formula, symmetry, system, theory, computed lowest direct bandgap [eV], measured
LiBiO3, "R-3, no. 148", -, GW (G₀W₀@PBE), 2.365, LiBiO3 (Pccn): optical gap = 1.8 eV (diffuse reflectance)
LiSbTe2, P-3m1, -1% uniaxial strain along [0001], PBE+D3(BJ), 0.736, -